Ra3In2(PO4)4 [P21/c] / HSE06 / calculated band gap: 5.65 eV
Mo11CoSi24 [P1] / HSE06 / calculated band gap: 0.39 eV